Calculations on C<sub>9</sub>H<sub>16</sub>B<sub>10</sub>N<sub>2</sub> (#2) with r²SCAN+rVV10 shifted to the HSE06 gap yield a refractive index at 589 nm (at 22° from b) of 1.69, a refractive index at 589 nm (at 23° from a) of 1.91 and a refractive index at 589 nm (at 7° from c) of 1.97.
With r²SCAN+rVV10 shifted to the HSE06 gap, we obtain for KIn(C<sub>2</sub>O<sub>4</sub>)<sub>2</sub>·4H<sub>2</sub>O (#88) a refractive index at 589 nm (across c) of 1.59 and a refractive index at 589 nm (along c) of 1.58.
Calculations on CrTaO4 (I41md) with r²SCAN+U shifted to the HSE06 gap yield a refractive index at 589 nm (across c) of 2.22 and a refractive index at 589 nm (along c) of 2.33.
Calculations on Cs<sub>2</sub>TcCl<sub>5</sub>F (#107) with r²SCAN+rVV10 shifted to the HSE06 gap yield a refractive index at 589 nm (across c) of 1.87 and a refractive index at 589 nm (along c) of 1.78.
With r²SCAN shifted to the HSE06 gap, we obtain for KGd<sub>2</sub>AgS<sub>4</sub> (#63) a refractive index at 589 nm (along a) of 2.54, a refractive index at 589 nm (along b) of 2.46 and a refractive index at 589 nm (along c) of 2.57.
With r²SCAN shifted to the HSE06 gap, we obtain for CsAuSiH<sub>6</sub> (#1) a refractive index at 589 nm (at 29° from a) of 1.81, a refractive index at 589 nm (at 6° from b) of 1.83 and a refractive index at 589 nm (at 47° from c) of 1.88.
With r²SCAN+rVV10 shifted to the HSE06 gap, we obtain for ordered Sr<sub>0.625</sub>Ca<sub>0.375</sub>Te (#166) a refractive index at 589 nm (across c) of 2.54 and a refractive index at 589 nm (along c) of 2.55.
With r²SCAN+rVV10 shifted to the HSE06 gap, we obtain for LiUBr<sub>4</sub> (#12) a refractive index at 589 nm (at 28° from a) of 1.96, a refractive index at 589 nm (at 18° from c) of 1.99 and a refractive index at 589 nm (along b) of 2.14.
Calculations on ZnCr<sub>2</sub>PaO<sub>8</sub> (#22) with r²SCAN+U shifted to the HSE06 gap yield a refractive index at 589 nm (along a) of 3.49, a refractive index at 589 nm (along b) of 2.44 and a refractive index at 589 nm (along c) of 2.43.
Measurements on NaTbF4 (hexagonal, P-6) find a refractive index of 1.486 (in the basal plane) and a refractive index of 1.506 (along c). With r²SCAN shifted to the HSE06 gap, we obtain for NaTbF<sub>4</sub> (#141) a refractive index at 589 nm (across c) of 1.47 and a refractive index at 589 nm (along c) of 1.48.
Calculations on KV<sub>2</sub>SbO<sub>8</sub> (#12) with r²SCAN shifted to the HSE06 gap yield a refractive index at 589 nm (nearly perpendicular to the bc plane) of 1.84, a refractive index at 589 nm (along b) of 1.86 and a refractive index at 589 nm (at 9° from c) of 1.96.
With r²SCAN+rVV10 shifted to the HSE06 gap, we obtain for Sr<sub>3</sub>CdBr<sub>6</sub>Cl<sub>2</sub> (#12) a refractive index at 589 nm (at 21° from c) of 1.77, a refractive index at 589 nm (at 18° from a) of 1.80 and a refractive index at 589 nm (along b) of 1.80.
Calculations on Cr<sub>2</sub>UTcO<sub>8</sub> (#65) with r²SCAN+U shifted to the HSE06 gap yield a refractive index at 589 nm (along a) of 3.35, a refractive index at 589 nm (along b) of 2.94 and a refractive index at 589 nm (along c) of 3.55.
With r²SCAN+rVV10 shifted to the HSE06 gap, we obtain for C<sub>18</sub>H<sub>14</sub>N<sub>2</sub> (#4) a refractive index at 589 nm (at 6° from a) of 1.69, a refractive index at 589 nm (along b) of 1.98 and a refractive index at 589 nm (nearly perpendicular to the ab plane) of 2.55.
Calculations on Sb2OSeS (C2/m) with r²SCAN+rVV10 shifted to the HSE06 gap yield a refractive index at 589 nm (at 22° from a) of 3.34, a refractive index at 589 nm (at 36° from c) of 3.68 and a refractive index at 589 nm (along b) of 3.93.
Calculations on CsUOSe<sub>2</sub> (#11) with r²SCAN+rVV10 shifted to the HSE06 gap yield a refractive index at 589 nm (at 25° from a) of 2.05, a refractive index at 589 nm (at 40° from c) of 2.22 and a refractive index at 589 nm (along b) of 2.41.
Calculations on La<sub>2</sub>CdO<sub>2</sub>Se<sub>2</sub> (#137) with r²SCAN shifted to the HSE06 gap yield a refractive index at 589 nm (across c) of 2.54 and a refractive index at 589 nm (along c) of 2.49.
With r²SCAN shifted to the HSE06 gap, we obtain for MnMoN<sub>2</sub> (#194) a refractive index at 589 nm (across c) of 5.02 and a refractive index at 589 nm (along c) of 4.13.
With r²SCAN shifted to the HSE06 gap, we obtain for Ag2Pd(SO4)2 (P-1) a refractive index at 589 nm (at 23° from c) of 1.74, a refractive index at 589 nm (at 23° from b) of 1.93 and a refractive index at 589 nm (at 44° from a) of 2.06.
Calculations on C32H24Cl2Cu2N4O6 (P-1) with r²SCAN+rVV10 shifted to the HSE06 gap yield a refractive index at 589 nm (at 54° from b) of 1.53, a refractive index at 589 nm (at 46° from a) of 1.94 and a refractive index at 589 nm (at 36° from c) of 2.06.
Calculations on KLiPdF<sub>6</sub> (#149) with r²SCAN shifted to the HSE06 gap yield a refractive index at 589 nm (across c) of 1.60 and a refractive index at 589 nm (along c) of 1.57.
With r²SCAN shifted to the HSE06 gap, we obtain for Ag<sub>2</sub>Ga<sub>2</sub>SeS<sub>3</sub> (#5) a refractive index at 589 nm (at 21° from a) of 2.68, a refractive index at 589 nm (along b) of 2.72 and a refractive index at 589 nm (at 49° from c) of 2.77.
Calculations on NbBr3F6 (P-1) with r²SCAN+rVV10 shifted to the HSE06 gap yield a refractive index at 589 nm (at 48° from b) of 1.58, a refractive index at 589 nm (at 51° from a) of 1.79 and a refractive index at 589 nm (at 31° from c) of 2.15.
Calculations on KLiTcCl<sub>6</sub> (#163) with r²SCAN+rVV10 shifted to the HSE06 gap yield a refractive index at 589 nm (across c) of 1.90 and a refractive index at 589 nm (along c) of 1.88.
With r²SCAN+rVV10 shifted to the HSE06 gap, we obtain for KLiTl<sub>2</sub>Cl<sub>8</sub> (#82) a refractive index at 589 nm (across c) of 1.96 and a refractive index at 589 nm (along c) of 1.89.
With r²SCAN+rVV10 shifted to the HSE06 gap, we obtain for K<sub>2</sub>CdGeSe<sub>4</sub> (#82) a refractive index at 589 nm (across c) of 2.50 and a refractive index at 589 nm (along c) of 2.33.
Calculations on La<sub>4</sub>AsN<sub>2</sub>Te<sub>2</sub> (#12) with r²SCAN+rVV10 shifted to the HSE06 gap yield a refractive index at 589 nm (perpendicular to the ab plane) of 2.40, a refractive index at 589 nm (along b) of 2.69 and a refractive index at 589 nm (along a) of 3.06.
Calculations on AgIrS2 (P2/c) with r²SCAN shifted to the HSE06 gap yield a refractive index at 589 nm (along b) of 3.82, a refractive index at 589 nm (at 11° from c) of 3.94 and a refractive index at 589 nm (at 20° from a) of 4.16.
With r²SCAN+rVV10 shifted to the HSE06 gap, we obtain for C<sub>10</sub>H<sub>18</sub>OS<sub>4</sub> (#4) a refractive index at 589 nm (along a) of 1.71, a refractive index at 589 nm (perpendicular to the ab plane) of 1.76 and a refractive index at 589 nm (along b) of 1.80.
With r²SCAN+rVV10 shifted to the HSE06 gap, we obtain for C<sub>7</sub>H<sub>6</sub>ClFN<sub>2</sub>S (#2) a refractive index at 589 nm (at 47° from b) of 1.64, a refractive index at 589 nm (at 43° from b) of 1.91 and a refractive index at 589 nm (at 33° from c) of 2.05.
Calculations on BaAg<sub>2</sub>IrF<sub>8</sub> (#10) with r²SCAN shifted to the HSE06 gap yield a refractive index at 589 nm (along b) of 1.61, a refractive index at 589 nm (at 40° from c) of 1.82 and a refractive index at 589 nm (at 47° from a) of 1.96.
Calculations on CsKMoF<sub>6</sub> (#163) with r²SCAN+U shifted to the HSE06 gap yield a refractive index at 589 nm (across c) of 1.46 and a refractive index at 589 nm (along c) of 1.45.